First-principles data

Crystal & System & Theory & Remark & Activation energy of the reaction from the adsorbed state, from the local Arrhenius slope at 250 °C [eV] & Common logarithm of the forward reaction rate coefficient (per second, from the adsorbed state) at 250 °C & log10(k_−1/s⁻¹) for the reverse step at 250 °C & log10 of the reaction probability at 250 °C \\
\hline
a-SiO2 with a surface OH coverage of 4.1 per nm² & reaction O-H* + Ru(EtCp)2 → O-Ru(EtCp)* + EtCpH (Ru(EtCp)2 = bis(ethylcyclopentadienyl)ruthenium) at a full inhibitor layer of (dimethylamino)trimethylsilane (bound by SiMe3(NMe2) + H* → SiC3H9* + C2H7N; 2.8 per nm²), 1.45 nm² surface unit cell, gas-phase pressure of 10 Pa & transition-state theory on rev-vdW-DF2//r²SCAN+rVV10 & not checked against measurements; a higher saddle may lie on the way; an unconfirmed saddle; one patch of a glass that a learned potential made; the slab has a lower form; with estimated vibrations & 4.23 & -29.6 & 5.8 & -43.6 \\